{"formula": "Mg2Zn3CdSe4Te2", "sg": "P1", "xc": "PET-OMAD-S (machine-learned potential)", "V/N [Å3/atom]": 26.5}
{"formula": "BaTi2N3", "sg": "Immm", "case": "cell parameters taken from CaTi2N3", "xc": "r2SCAN meta-GGA", "bulk resistivity at room temperature [μΩ·cm]": 24.7}
{"formula": "AlB2P2As", "sg": "Imm2", "xc": "r2SCAN meta-GGA", "calculated VBM–CBM gap [eV]": 0.52}
{"formula": "Pb4Si3C", "sg": "P3m1", "xc": "MS2", "calculated VBM–CBM gap [eV]": 0.00}
{"formula": "ordered Zr0.5Hf0.5V2", "sg": "F-43m", "xc": "r2SCAN+rVV10", "V/N [Å3/atom]": 16.1}
{"formula": "Ba5AsP7", "sg": "Cm", "xc": "GW (G0W0 from r2SCAN)", "calculated VBM–CBM gap [eV]": 1.50}
{"formula": "CoNi5Al2", "sg": "I4/mmm", "xc": "PBEsol+SOC", "electronic density of states near the Fermi level (within about 0.4 eV) [states/eV per atom]": 1.059, "maximum atom-resolved spin moment [μB]": 1.210, "maximum magnitude of the site-projected orbital moment [μB]": 0.078}
{"formula": "CaYGaSi", "sg": "Amm2", "xc": "PET-MAD-S 1.6 (machine-learned potential)", "minimum optical phonon frequency ω_min at the Γ point (imaginary modes negative) [cm^-1]": 109.8}
{"formula": "aluminum orthoniobate", "sg": "Cmmm", "case": "-3% axial strain in the [100] direction", "xc": "SCAN+rVV10", "V/N [Å3/atom]": 10.0}
{"formula": "LuIr", "sg": "P6_3/mmc", "xc": "DFT (PBEsol)", "c13 [GPa]": 120.2, "c33 [GPa]": 237.2, "c44 [GPa]": 53.60, "Poisson's ratio (Voigt–Reuss–Hill average)": 0.344, "longitudinal wave speed cL in a polycrystal [km s⁻¹]": 3.597, "aggregate shear-wave velocity VS [km s⁻¹]": 1.753}
{"formula": "CaZn2SeO6", "sg": "R3", "xc": "r2SCAN meta-GGA", "V/N [Å3/atom]": 11.0}
{"formula": "In2GaSb3", "sg": "P3m1", "xc": "DFT (PBEsol)", "c33 [GPa]": 86.49, "c44 [GPa]": 20.40, "Poisson's ratio (Voigt–Reuss–Hill average)": 0.284, "empirical Vickers hardness estimate [GPa]": 3.425, "longitudinal wave speed cL in a polycrystal [km s⁻¹]": 3.651, "aggregate shear-wave velocity VS [km s⁻¹]": 2.005}